Q: What does r2SCAN shifted to the HSE06 gap give for Cu₂InGaO₄ (P-3m1)?
A: The refractive index in the long-wavelength limit is 2.11, the optical dielectric constant is 4.44, the index of refraction n for 589 nm light is 2.18, the optical anisotropy Δn in the long-wavelength limit is 0.182, the birefringence (λ = 589 nm) is 0.225 and the direct-transition absorption onset at α = 1 × 10⁴ cm⁻¹ is 3.79 eV.